Calculated properties

[r2SCAN on r2SCAN+rVV10 geometries] hydroxylated (0001) surface of wurtzite ZnO with 5.6 bridging OH groups per nm², Zn atom (in C2H5OZn; bonded to O, and to 2 O of the surface) of the adsorbed product of the step O-ZnEt* + N2O → O-Zn(OEt)* + N2 (earlier: ZnEt2 binds at O-H and loses Et as C2H6), surface concentration Γ = 0.92 nm⁻² (remark: the slab has an unscreened polarization field; the product may have lower forms): Bader charge on Zn in the ground state = 1.20 e, net Bader charge of the core-ionized zinc atom, core-hole charge included = 1.76 e, core-hole-induced increase in the adsorbate's Bader electron count (overestimates CT) = 0.30
[r²SCAN] cubic zinc sulfide, S vacancy defect, charge +2, atom: Zn with 3 S at 2.25 Å, 2.9 Å from the defect: ground-state Bader charge of Zn = 0.91 e, defect-induced change in the Bader charge on zinc = -0.03 e